Q: What does LAK on r²SCAN geometries give for a Ga atom (bonded to 4 O; 2.90 Å from the defect) at interstitial H (charge +1; as a hydroxyl; nearest metals Ga at 2.3 Å, Zn at 2.4 Å, Zn at 2.5 Å, Zn at 2.7 Å and Ga at 2.9 Å) in amorphous phase of In-Ga-Zn-O with 1:3:2 cation stoichiometry (remark: such values missed their lab check; a learned potential made the glass; includes a lasting rearrangement of the glass; the sign means little, as η is near 1)?
A: The ⁷¹Ga quadrupolar coupling constant C_Q is 18.3 MHz.

Q: What does DFT-r2SCAN give for a Re dopant on a Ta site in LiNbO3-type lithium metatantalate?
A: The Re–O nearest-neighbour bond length for charge +2 is 1.81 angstrom, the magnitude of the Re displacement from its lattice site for defect charge +2 is 0.05 angstrom, the Re–O nearest-neighbour bond length for charge 0 is 1.91 angstrom, the magnitude of the Re displacement from its lattice site for defect charge 0 is 0.06 angstrom, the Re–O nearest-neighbour bond length for charge -1 is 2.00 angstrom and the magnitude of the Re displacement from its lattice site for defect charge -1 is 0.08 angstrom.

Task: estimate the PBEsol on r²SCAN geometries result for a Sb dopant on an Al site in Al3Ni2 in P-3m1 (lowest-energy inequivalent site, rich limits bounded by the elemental phases or spontaneous vacancy formation, competing compounds not considered) (remark: not checked against measurements).
Answer: heat of solution of bulk antimony at the Ni-rich limit -0.32 eV and heat of solution of bulk antimony at the Al-rich limit 0.72 eV

Task: estimate the HISS result for a pair made of a Mg dopant on a Si site and a Ti dopant on a Si site in β-trisilicon tetranitride in P63/m (net spin moment: 0 μB for charge -2, 1 μB for charge -3) (remark: the pair isn't bound at some charges; this method missed its lab check).
Answer: (2-/3-) CTL above the VBM 5.23 eV and (2-/3-) CTL below the CBM 1.39 eV

Q: What does r²SCAN+rVV10//rev-vdW-DF2 give for the reaction Al(hfac)Cl2* → AlCl2* + hfac* on Al/Cu-terminated θ-CuAl2(101) (hfac: hexafluoroacetylacetonate) (remark: the same calculation in rev-vdW-DF2 missed its lab check; DFT didn't follow the whole path)?
A: The saddle-point energy with respect to the gaseous reactant is -0.76 eV.

Task: estimate the TASK on r²SCAN geometries result for MgZnO2 (Pmc21) with 6.25% of the Mg sites occupied by Nb (1.3×10²¹ cm⁻³) (ordered alloy, neutral dopants in a periodic supercell, undoped r2SCAN lattice parameters, without SOC) (remark: not checked against measurements).
Answer: theoretical average majority-spin Nb d-level energy in the gap above the valence-band edge 3.33 eV, theoretical majority-spin in-gap Nb d level, bottom relative to E_VBM 3.32 eV, theoretical highest energy of the majority-spin Nb d-like gap state above the top of the valence band 3.34 eV, occupation of the Nb d level in the gap, majority spin 100 % and localization on Nb of the majority-spin Nb d level in the gap 80 %

Task: estimate the RPBE at r²SCAN's lattice result for a pair made of a Ti dopant on a Hf site and an O interstitial in hafnium(IV) oxide in Pca21 (net charge 0, oxygen site of coordination number 3, defect symmetry C1) (remark: the structure may be metastable in r2SCAN).
Answer: O–O bond length at the defect 1.449 angstrom

Task: estimate the r²SCAN on HSE06 geometries result for a pair made of a Nb dopant on a Zr site and a Sc dopant on a Zr site in m-zirconium(IV) oxide (charge -1, spin 1/2, about C1 symmetry, nucleus: Zr with 7 O at 2.04 to 2.29 Å, 3.41 Å from the atom with the most spin) (remark: not checked against measurements).
Answer: quadrupolar coupling constant of ⁹¹Zr -24.1 MHz

Task: estimate the r²SCAN+rVV10 result for the band of the rock of CH3 bonded to N (mixed with the antisymmetric N-C stretch of CH3 bonded to N; the 4th highest in wavenumber of 4 such; one mode per cell) at the reacting site after the step SiMe3(NMe2) → SiMe3* + NMe2* on Mo(110) (clean) (supercell cross-section 1.1 nm²) (remark: such values missed their lab check in r2SCAN+rVV10; the product may have lower forms).
Answer: harmonic frequency 1024 1/cm and harmonic wavenumber after deuteration (H → D) 796 1/cm

Task: estimate the r²SCAN on HSE06 geometries result for a pair made of a Ga dopant on a Si site and a vanadium dopant on a Si site in 4H-carborundum (4H polytype, charge -1, spin 1/2, on the hexagonal site of Si and the quasi-cubic site of Si, about Cs symmetry, nucleus: Si with 4 C at 1.85 to 1.90 Å, 3.11 Å from the atom with the most spin, mean of 2 alike).
Answer: integrated spin magnetization in the atom's Voronoi volume 0.010 electrons

Task: estimate the DFT-HSE06 result for a pair made of a Mg dopant on an Al site and a Cu interstitial in α-aluminum(III) oxide in R-3c (global-minimum configuration found for each charge state) (remark: not checked against measurements).
Answer: minimum principal component of the elastic dipole tensor for q = 0 (positive = expansive) 18.2 eV, median of the three elastic dipole tensor eigenvalues for the defect with charge 0 (positive when the crystal tends to expand) 18.2 eV and largest principal value of the elastic dipole tensor in charge state 0 (positive for lattice expansion) 28.1 eV

Task: estimate the PBEsol on r²SCAN geometries result for Ta migration by the interstitial mechanism in WC in P-6m2 (remark: not checked against measurements).
Answer: true interstitial energy above the ground-state configuration on a host lattice site 0.83 eV